MS1 predicts that BaSrHf₂O₆ in Fm-3m, #225 has an electron effective mass of 0.48 m₀.

LDA gives C₂₀H₁₂Cl₂N₄O₄ in Cc, #9 (remark: doubtful) an electron effective mass of 7.44 m₀.

LDA predicts that C14H12N2Se4 in P-1 (at 2 GPa) has an electron effective mass of 0.75 m₀.

PBEsol predicts that LiLuNiSn in F-43m, #216 has an electron effective mass of 0.73 m₀.